DFT results

L12 Pt3Sn
functional: DFT-LDA
lowest optical phonon at the zone centre (negative if imaginary): 91.67 cm⁻¹

InN (No. 160)
functional: r2SCAN meta-GGA
lowest optical phonon at the zone centre (negative if imaginary): 53.84 cm⁻¹
mean lattice thermal conductivity at 300 K: 81.93 W/(m K)
lattice thermal conductivity across the c axis at 300 K: 88.44 W/(m K)
mean lattice thermal conductivity at 300 K with a single isotope of each element: 82.99 W/(m K)
measured: InN (P63mc): thermal conductivity 1.2 W/(cm K)

stannite-type Cu2GeS4Zn, +2.4% uniaxial strain along [001], other dimensions held
functional: MACE-MPA-0+D3(BJ) (machine-learned potential)
lowest optical phonon at the zone centre (negative if imaginary): 76.46 cm⁻¹

BeGe2P4Pb (No. 82)
functional: HSE06 hybrid DFT
lowest optical phonon at the zone centre (negative if imaginary): 54.36 cm⁻¹